First-principles data

Calculations on the reaction [C4H10O3P]* + Ru(dmbd)(CO)3 → [C4H10O3P]Ru(dmbd)(CO)2* + CO (Ru(dmbd)(CO)3 = tricarbonyl(2,3-dimethylbutadiene)ruthenium) at a full inhibitor layer of butylphosphonic acid (bound by BuPO3H2 + OH* → PC4H10O3* + H2O; 3.4 per nm²) on a-SiO<sub>2</sub> with an OH site density of 4.1 sites/nm² (1.45 nm² cell, gas at 10 Pa) with transition-state theory on ωB97M-V//r2SCAN+rVV10 (remark: not checked against measurements; an unconfirmed saddle; one patch of a glass that a learned potential made; the slab has a lower form; with estimated vibrations) yield a base-10 logarithm of the per-site net rate in s⁻¹ at 150 °C, assuming no competing reactions of -9.0, a base-10 logarithm of the per-site net rate in s⁻¹ at 250 °C, assuming no competing reactions of -7.5 and a base-10 logarithm of the per-site net rate in s⁻¹ at 350 °C, assuming no competing reactions of -6.4.

Calculations on the reaction [C11H19O2]* + Hf(NMe2)4 → NMe2* + [C11H19O2]Hf(NMe2)3* (Hf(NMe2)4 = tetrakis(dimethylamido)hafnium) at a full inhibitor layer of 2,2,6,6-tetramethyl-3,5-heptanedione (enol) (bound by Hthd → C11H19O2* + ½ H2; 1.3 per nm²) on clean (110) surface of tungsten (1.48 nm² cell, gas at 10 Pa) with transition-state theory on optB88-vdW//r2SCAN+rVV10 (remark: not checked against measurements; from a constrained structure, not a true saddle; the final products' energy is unknown; with estimated vibrations) yield a base-10 logarithm of the per-site net rate in s⁻¹ at 150 °C, assuming no competing reactions of -55.4, a base-10 logarithm of the per-site net rate in s⁻¹ at 250 °C, assuming no competing reactions of -46.1 and a base-10 logarithm of the per-site net rate in s⁻¹ at 350 °C, assuming no competing reactions of -39.8.

Calculations on the reaction O-[C5H13O2Si]* + Hf(NMe2)4 → O-Hf(NMe2)3* + [C5H13O2Si]NMe2* (Hf(NMe2)4 = tetrakis(dimethylamido)hafnium) at a full inhibitor layer of trimethoxy(propyl)silane (bound by Si(nPr)(OMe)3 + H* → SiC5H13O2* + CH4O; 2.0 per nm²), less one molecule per cell, on amorphous TiO2 with 4.1 OH per nm² (1.46 nm² cell, gas at 10 Pa) with transition-state theory on rev-vdW-DF2//r2SCAN+rVV10 (remark: not checked against measurements; an unconfirmed saddle; one patch of a glass that a learned potential made; other bonds change too; the product can fall back, so it assumes a further step that takes 1 s; with estimated vibrations) yield a base-10 logarithm of the per-site net rate in s⁻¹ at 150 °C, assuming no competing reactions of -14.6, a base-10 logarithm of the per-site net rate in s⁻¹ at 250 °C, assuming no competing reactions of -14.8 and a base-10 logarithm of the per-site net rate in s⁻¹ at 350 °C, assuming no competing reactions of -15.5.

With transition-state theory on r2SCAN+rVV10, we obtain for the reaction MoCl5 → MoCl4* + Cl* at a full inhibitor layer of imidazole (bound by imidazole → C3H3N2* + ½ H2; 5.9 per nm²) on clean (110) surface of molybdenum (1.54 nm² cell, gas at 10 Pa) (remark: not checked against measurements; each molecule is taken to wait as the bound ion; the adsorbed precursor is ionized, so this holds only at about one per cell; the product can fall back, so it assumes a further step that takes 1 s; with estimated vibrations) a base-10 logarithm of the per-site net rate in s⁻¹ at 250 °C, assuming no competing reactions of -5.2, a base-10 logarithm of the per-site net rate in s⁻¹ at 400 °C, assuming no competing reactions of -2.9 and a base-10 logarithm of the per-site net rate in s⁻¹ at 550 °C, assuming no competing reactions of -2.6.

With transition-state theory on optB88-vdW//r2SCAN+rVV10, we obtain for the reaction Al(iBu)3 → C12H26Al* + H* (by C-H scission; Al(iBu)3 = triisobutylaluminium) on bare Ru(0001) (1.57 nm² cell, gas at 10 Pa) (remark: r2SCAN+rVV10 missed its lab check on sticking probabilities; a lower path may exist; with estimated vibrations) a base-10 logarithm of the per-site net rate in s⁻¹ at 150 °C, assuming no competing reactions of 4.3, a base-10 logarithm of the per-site net rate in s⁻¹ at 250 °C, assuming no competing reactions of 4.2, a base-10 logarithm of the per-site net rate in s⁻¹ at 350 °C, assuming no competing reactions of 4.2 and a base-10 logarithm of the per-site net rate in s⁻¹ at 450 °C, assuming no competing reactions of 4.1.

With transition-state theory on rev-vdW-DF2//r2SCAN+rVV10, we obtain for the reaction [C6H18NSi2]* + MoO2Cl2 → Cl* + [C6H18NSi2]MoO2Cl* at a full inhibitor layer of hexamethyldisilazane (bound by SiMe3(NHSiMe3) → Si2C6H18N* + ½ H2; 1.7 per nm²) on clean (100)-oriented TiN surface (1.78 nm² cell, gas at 10 Pa) (remark: not checked against measurements; a lower path may exist; from a constrained structure, not a true saddle; in the adsorbed product the ligand only bridges to the surface; its electronic state is in doubt; the top may be a constrained point on the way into the layer; with estimated vibrations) a base-10 logarithm of the per-site net rate in s⁻¹ at 250 °C, assuming no competing reactions of -15.6, a base-10 logarithm of the per-site net rate in s⁻¹ at 400 °C, assuming no competing reactions of -9.1 and a base-10 logarithm of the per-site net rate in s⁻¹ at 550 °C, assuming no competing reactions of -5.0.

Calculations on the reaction N-H* + HfCp(NMe2)3 → N-Hf(C5H5)(NMe2)2* + HNMe2 (HfCp(NMe2)3 = (cyclopentadienyl)tris(dimethylamido)hafnium) at a full inhibitor layer of acetylacetone (enol) (bound by Hacac + NH2* → C5H7O2* + NH3; 3.4 per nm²) on NH<sub>2</sub>/NH-terminated amorphous Si<sub>3</sub>N<sub>4</sub> (4.3 NH<sub>2</sub>/nm², 4.3 NH/nm²) (1.16 nm² cell, gas at 10 Pa) with transition-state theory on HSE06-D3(BJ)//r2SCAN+rVV10 (remark: not checked against measurements; from a constrained structure, not a true saddle; its edge-sharing tetrahedra may be unusually reactive; one patch of a glass that a learned potential made; the final products' energy is unknown; the slab has a lower form; with estimated vibrations) yield a base-10 logarithm of the per-site net rate in s⁻¹ at 150 °C, assuming no competing reactions of -94.2, a base-10 logarithm of the per-site net rate in s⁻¹ at 250 °C, assuming no competing reactions of -77.0 and a base-10 logarithm of the per-site net rate in s⁻¹ at 350 °C, assuming no competing reactions of -65.3.

Calculations on the reaction MeSH → SMe* + H* (by S-H scission; MeSH = methanethiol) on a-HfO<sub>2</sub> with an OH site density of 6.7 sites/nm² (1.19 nm² cell, gas at 10 Pa) with transition-state theory on optB88-vdW//r2SCAN+rVV10 (remark: r2SCAN+rVV10 missed its lab check on sticking probabilities; one patch of a glass that a learned potential made; other bonds change too; the product can fall back, so it assumes a further step that takes 1 s; with estimated vibrations) yield a base-10 logarithm of the per-site net rate in s⁻¹ at 150 °C, assuming no competing reactions of -5.5, a base-10 logarithm of the per-site net rate in s⁻¹ at 250 °C, assuming no competing reactions of -6.8, a base-10 logarithm of the per-site net rate in s⁻¹ at 350 °C, assuming no competing reactions of -7.6 and a base-10 logarithm of the per-site net rate in s⁻¹ at 450 °C, assuming no competing reactions of -8.2.

With transition-state theory on optB88-vdW//r2SCAN+rVV10, we obtain for the reaction Si-H* + SiHCl3 → Si-SiHCl2* + HCl on hydrogen-terminated silicon (110) surface with one H atom on each topmost Si (1.25 nm² cell, gas at 10 Pa) (remark: r2SCAN+rVV10 missed its lab check on sticking probabilities; with estimated vibrations) a base-10 logarithm of the per-site net rate in s⁻¹ at 150 °C, assuming no competing reactions of -25.2, a base-10 logarithm of the per-site net rate in s⁻¹ at 250 °C, assuming no competing reactions of -20.4, a base-10 logarithm of the per-site net rate in s⁻¹ at 350 °C, assuming no competing reactions of -17.1 and a base-10 logarithm of the per-site net rate in s⁻¹ at 450 °C, assuming no competing reactions of -14.6.

With transition-state theory on optB88-vdW//r2SCAN+rVV10, we obtain for the reaction O-[C3H9Si]* + Ru(EtCp)2 → O-Ru(EtCp)* + [C3H9Si]EtCp (Ru(EtCp)2 = bis(ethylcyclopentadienyl)ruthenium) at a full inhibitor layer of (dimethylamino)trimethylsilane (bound by SiMe3(NMe2) + H* → SiC3H9* + C2H7N; 2.5 per nm²) on amorphous RuO<sub>2</sub> film on Ru(0001) bearing 3.8 OH/nm² (model of the native oxide on Ru) (1.57 nm² cell, gas at 10 Pa) (remark: not checked against measurements; from a constrained structure, not a true saddle; its electronic state is in doubt; one patch of a glass that a learned potential made; the final products' energy is unknown; with estimated vibrations) a base-10 logarithm of the per-site net rate in s⁻¹ at 150 °C, assuming no competing reactions of -43.1, a base-10 logarithm of the per-site net rate in s⁻¹ at 250 °C, assuming no competing reactions of -35.2 and a base-10 logarithm of the per-site net rate in s⁻¹ at 350 °C, assuming no competing reactions of -29.8.

Calculations on the reaction [C4H8O]H* + Ru(EtCp)2 → [C4H8O]Ru(EtCp)* + EtCpH (Ru(EtCp)2 = bis(ethylcyclopentadienyl)ruthenium) at a full inhibitor layer of butanal (bound by butanal + H* → C4H9O*; 3.0 per nm²) on hydroxylated monoclinic ZrO2(-111), with 4.5 bridging OH per nm² (1.33 nm² cell, gas at 10 Pa) with transition-state theory on ωB97M-V//r2SCAN+rVV10 (remark: not checked against measurements; from a constrained structure, not a true saddle; the separated products may be too high; with estimated vibrations) yield a base-10 logarithm of the per-site net rate in s⁻¹ at 150 °C, assuming no competing reactions of -20.1, a base-10 logarithm of the per-site net rate in s⁻¹ at 250 °C, assuming no competing reactions of -16.6 and a base-10 logarithm of the per-site net rate in s⁻¹ at 350 °C, assuming no competing reactions of -14.2.

Calculations on the reaction [C2H5O]* + Ru(EtCp)2 → EtCp* + [C2H5O]Ru(EtCp) (Ru(EtCp)2 = bis(ethylcyclopentadienyl)ruthenium) at a full inhibitor layer of ethanol (bound by EtOH → C2H5O* + ½ H2; 5.4 per nm²) on bare Co(0001) (1.47 nm² cell, gas at 10 Pa) with transition-state theory on rev-vdW-DF2//r2SCAN+rVV10 (remark: not checked against measurements; a higher saddle may lie on the way; an inhibitor lifts off the surface, over an unknown barrier; an unconfirmed saddle; with estimated vibrations) yield a base-10 logarithm of the per-site net rate in s⁻¹ at 150 °C, assuming no competing reactions of -34.4, a base-10 logarithm of the per-site net rate in s⁻¹ at 250 °C, assuming no competing reactions of -28.1 and a base-10 logarithm of the per-site net rate in s⁻¹ at 350 °C, assuming no competing reactions of -23.8.

With transition-state theory on r2SCAN+rVV10, we obtain for the reaction [C4H9S]* + HfCl4 → Cl* + [C4H9S]HfCl3 at a full inhibitor layer of butanethiol (bound by BuSH → C4H9S* + ½ H2; 6.1 per nm²), less one molecule per cell, on bare Cu(111) (1.48 nm² cell, gas at 10 Pa) (remark: not checked against measurements; from a constrained structure, not a true saddle; the products lie above the transition state; the separated products may be too high; the top may be a constrained point on the way into the layer; with estimated vibrations) a base-10 logarithm of the per-site net rate in s⁻¹ at 150 °C, assuming no competing reactions of -6.2, a base-10 logarithm of the per-site net rate in s⁻¹ at 250 °C, assuming no competing reactions of -5.2 and a base-10 logarithm of the per-site net rate in s⁻¹ at 350 °C, assuming no competing reactions of -4.4.

With transition-state theory on HSE06-D3(BJ)//r2SCAN+rVV10, we obtain for the reaction butanal → C4H7O* + H* (as an enolate) on a-Al<sub>2</sub>O<sub>3</sub> with an OH site density of 7.2 sites/nm² (1.11 nm² cell, gas at 10 Pa) (remark: r2SCAN+rVV10 missed its lab check on sticking probabilities; a by-product's leaving isn't counted; includes a surface proton's move; one patch of a glass that a learned potential made; the product can fall back, so it assumes a further step that takes 1 s; the slab has a lower form; with estimated vibrations) a base-10 logarithm of the per-site net rate in s⁻¹ at 150 °C, assuming no competing reactions of -10.3, a base-10 logarithm of the per-site net rate in s⁻¹ at 250 °C, assuming no competing reactions of -11.2, a base-10 logarithm of the per-site net rate in s⁻¹ at 350 °C, assuming no competing reactions of -11.7 and a base-10 logarithm of the per-site net rate in s⁻¹ at 450 °C, assuming no competing reactions of -12.2.

With transition-state theory on r2SCAN+rVV10, we obtain for the reaction [C4H9S]* + MoCl5 → Cl* + [C4H9S]MoCl4 at a full inhibitor layer of butanethiol (bound by BuSH + OH* → C4H9S* + H2O; 5.7 per nm²), less one molecule per cell, on wurtzite CoO(0001) with 5.7 bridging OH per nm² (a model of cobalt's native oxide) (1.40 nm² cell, gas at 10 Pa) (remark: not checked against measurements; from a constrained structure, not a true saddle; in the adsorbed product the ligand only bridges to the surface; its electronic state is in doubt; other bonds change too; the adsorbed precursor is ionized, so this holds only at about one per cell; the top may be a constrained point on the way into the layer; with estimated vibrations) a base-10 logarithm of the per-site net rate in s⁻¹ at 250 °C, assuming no competing reactions of -1.0, a base-10 logarithm of the per-site net rate in s⁻¹ at 400 °C, assuming no competing reactions of -0.8 and a base-10 logarithm of the per-site net rate in s⁻¹ at 550 °C, assuming no competing reactions of -0.7.

Calculations on the reaction RuCp2 → Ru(C5H5)* + C5H5* (RuCp2 = bis(cyclopentadienyl)ruthenium) on a-Ta<sub>2</sub>O<sub>5</sub> with an OH site density of 4.7 sites/nm² (1.27 nm² cell, gas at 10 Pa) with transition-state theory on ωB97M-V//r2SCAN+rVV10 (remark: r2SCAN+rVV10 missed its lab check on sticking probabilities; one patch of a glass that a learned potential made; the product can fall back, so it assumes a further step that takes 1 s; the saddle may be that of another motion; the slab has a lower form; with estimated vibrations) yield a base-10 logarithm of the per-site net rate in s⁻¹ at 150 °C, assuming no competing reactions of -27.8, a base-10 logarithm of the per-site net rate in s⁻¹ at 250 °C, assuming no competing reactions of -24.7, a base-10 logarithm of the per-site net rate in s⁻¹ at 350 °C, assuming no competing reactions of -22.9 and a base-10 logarithm of the per-site net rate in s⁻¹ at 450 °C, assuming no competing reactions of -21.7.

With transition-state theory on rev-vdW-DF2//r2SCAN+rVV10, we obtain for the reaction HfCp2Me2 → Hf(C5H5)2Me* + Me* (HfCp2Me2 = bis(cyclopentadienyl)dimethylhafnium) on amorphous MoO<sub>3</sub> surface bearing 4.1 OH groups per square nanometer, a model of the native oxide on Mo metal (1.46 nm² cell, gas at 10 Pa) (remark: this method missed its lab check on sticking probabilities; an upper limit; from a constrained structure, not a true saddle; one patch of a glass that a learned potential made; with estimated vibrations) a base-10 logarithm of the per-site net rate in s⁻¹ at 150 °C, assuming no competing reactions of -5.1, a base-10 logarithm of the per-site net rate in s⁻¹ at 250 °C, assuming no competing reactions of -4.5, a base-10 logarithm of the per-site net rate in s⁻¹ at 350 °C, assuming no competing reactions of -4.1 and a base-10 logarithm of the per-site net rate in s⁻¹ at 450 °C, assuming no competing reactions of -3.9.

Calculations on the reaction AcOH → OAc* + H* (by O-H scission, with further changes of bonds; AcOH = acetic acid) on bare TiSi<sub>2</sub> (C54) (001) (1.57 nm² cell, gas at 10 Pa) with transition-state theory on r2SCAN+rVV10 (remark: this method missed its lab check on sticking probabilities; assumes that the H is carried off; includes a rearrangement of the surface; other bonds change too; the slab has a lower form) yield a base-10 logarithm of the per-site net rate in s⁻¹ at 150 °C, assuming no competing reactions of 4.2, a base-10 logarithm of the per-site net rate in s⁻¹ at 250 °C, assuming no competing reactions of 4.5, a base-10 logarithm of the per-site net rate in s⁻¹ at 350 °C, assuming no competing reactions of 4.4 and a base-10 logarithm of the per-site net rate in s⁻¹ at 450 °C, assuming no competing reactions of 4.4.